Calculated properties

- Ni5AlAs (No. 123): r2SCAN meta-GGA unit-cell parameter a 3.616 angstrom, cell length c 6.341 angstrom, density 7.918 g/cm^3, average nearest-neighbor distance 2.370 angstrom
- TiSn3SSe7 (No. 6): r2SCAN+D3(BJ) unit-cell parameter a 6.544 angstrom, lattice parameter b 3.749 angstrom, cell length c 12.19 angstrom, density 5.490 g/cm^3, average nearest-neighbor distance 2.620 angstrom, conventional-cell β 90.48 deg
- Rh3ReAs4 (No. 6), under biaxial strain of +1% in the (001) plane: r2SCAN meta-GGA unit-cell parameter a 5.741 angstrom, lattice parameter b 3.563 angstrom, cell length c 6.184 angstrom, density 10.43 g/cm^3, average nearest-neighbor distance 2.453 angstrom, shortest Rh–X distance (X in the first shell) 2.456 angstrom
- BaCoZnAl (No. 160), under biaxial strain of +3% in the (11-20) plane: r2SCAN meta-GGA unit-cell parameter a 4.363 angstrom, cell length c 17.72 angstrom, density 5.041 g/cm^3, average nearest-neighbor distance 2.664 angstrom, shortest Al–X distance (X in the first shell) 2.464 angstrom, longest Al bond length in the first coordination shell 2.585 angstrom
- InSbTe2 (No. 166): r2SCAN meta-GGA unit-cell parameter a 4.477 angstrom, cell length c 22.21 angstrom, density 6.356 g/cm^3, average nearest-neighbor distance 3.153 angstrom
- Hf6NiGa2 (No. 189): r2SCAN meta-GGA unit-cell parameter a 7.698 angstrom, cell length c 3.345 angstrom, density 12.28 g/cm^3, average nearest-neighbor distance 2.740 angstrom
- Pt6GaSn (No. 225), 3 GPa: r2SCAN meta-GGA unit-cell parameter a 7.912 angstrom, density 18.23 g/cm^3, average nearest-neighbor distance 2.797 angstrom, shortest Pt–X distance (X in the first shell) 2.797 angstrom, longest Pt bond length in the first coordination shell 2.797 angstrom, ΔV/V0 -1.244 %
- Ti5W4Al (No. 123): r2SCAN meta-GGA unit-cell parameter a 3.202 angstrom, cell length c 15.57 angstrom, density 10.42 g/cm^3, average nearest-neighbor distance 2.721 angstrom